amorphous InGaZnO4 of low density (5.53 g/cm³), O atom (neighbours Ga at 1.81 Å (which has 4 O), Zn at 1.90 Å (4 O), Zn at 1.93 Å (4 O); 3.65 Å from the defect) at an O vacancy holding one H (charge 0; as H on metal; the missing O was bonded to 1 In, 2 Ga and 1 Zn; nearest metals Ga at 1.8 Å, In at 2.5 Å, Ga at 2.6 Å, Zn at 2.6 Å and Zn at 3.3 Å) | LAK on r2SCAN geometries (remark: not checked against measurements; a learned potential made the glass; it may ionize in a larger cell; this form is never the stable one in HSE06) | ¹⁷O Fermi contact term: -62.3 MHz | smallest-magnitude principal value of the ¹⁷O hyperfine tensor: -52.9 MHz | intermediate-magnitude ¹⁷O A-tensor principal component: -53.2 MHz | largest-magnitude principal value of the ¹⁷O hyperfine tensor: -80.9 MHz